Q: What does PBEsol give for TiTaN$_3$ (Cmcm)?
A: The total magnetic moment per atom is 0.00 μB per atom.

Task: estimate the r2SCAN result for Li8Co7IrC32O32 (P-43m).
Answer: density ρ 1.86 g/cm3, energy above the convex hull of competing phases 343 meV per atom and cohesive energy E$_c$ 5.68 eV per atom